DFT results

Compound & Space group & Case & Theory & Remark & Result \\
\hline
La3CuO2S3 & Pnma & - & r2SCAN meta-GGA & - & averaged LO-phonon energy E$_{LO}$ 41 meV \\
Sr4Bi2O & I4mm & - & HSE06+SOC & - & 600 K intrinsic carrier concentration 3e+15 per cm³; 900 K intrinsic carrier concentration 1.1e+17 per cm³ \\
Mg$_{2}$TaN$_{3}$ & Cmc2$_{1}$ & - & r2SCAN meta-GGA & - & frequency of the strongest IR mode 729 cm⁻¹; intensity of the strongest IR band 1461 km/mol; sum of infrared (IR) band intensities 6173 km/mol; highest infrared-active longitudinal optical mode frequency 873 cm⁻¹ \\
CeScS3 & Pnma & - & r2SCAN meta-GGA & - & volume per atom 22.5 Å3/atom \\
LaCuSb$_{2}$ & P4/nmm & - & r²SCAN+rVV10 & - & root mean square atomic displacement (La, ∥ c, 298 K) 0.092 Å; La RMS displacement ⊥ c at 298 K 0.081 Å; root mean square atomic displacement (Cu, ∥ c, 298 K) 0.109 Å; Cu RMS displacement ⊥ c at 298 K 0.155 Å; root mean square atomic displacement (Sb, ∥ c, 298 K) 0.118 Å; Sb RMS displacement ⊥ c at 298 K 0.090 Å \\
hexagonal Rb$_{3}$Bi & - & - & r²SCAN+SOC & The undoped crystal's own electrons and holes change the coefficient by 10 μV/K or more up to 10²⁰ per cm³ at 300 K, up to 10²¹ at 600 K and up to 10²¹ at 900 K, and the second set's often at heavier doping and lower temperature too. Those values, of which some even have their sign reversed, hang on the overlap, and on giving electrons and holes the same relaxation time. r2SCAN can close a real gap. HSE06 gives these bands no gap & relaxation-time-normalized electrical conductivity of the undoped crystal at room temperature 1.6 ×10¹⁸ per Ω m s; relaxation-time-normalized electrical conductivity of the undoped crystal at 600 K 4.0 ×10¹⁸ per Ω m s; relaxation-time-normalized electrical conductivity of the undoped crystal at 900 K 6.7 ×10¹⁸ per Ω m s \\
clinosafflorite (cobalt diarsenide) & - & mobile holes (h⁺) & HSE06+SOC & - & Seebeck coefficient at room temperature and a carrier concentration of 1e+18 cm⁻³ 446 uV/K; Seebeck coefficient at room temperature and a carrier concentration of 1e+19 cm⁻³ 263 uV/K; Seebeck coefficient at room temperature and a carrier concentration of 1e+20 cm⁻³ 112 uV/K; Seebeck coefficient at room temperature and a carrier concentration of 1e+21 cm⁻³ 46 uV/K \\
CsHgBr$_{3}$ & P3$_{1}$21 & conduction electrons & HSE06+SOC & - & Seebeck coefficient at 600 K and a carrier concentration of 1e+18 cm⁻³ -482 uV/K; Seebeck coefficient at 600 K and a carrier concentration of 1e+19 cm⁻³ -286 uV/K; Seebeck coefficient at 600 K and a carrier concentration of 1e+20 cm⁻³ -116 uV/K \\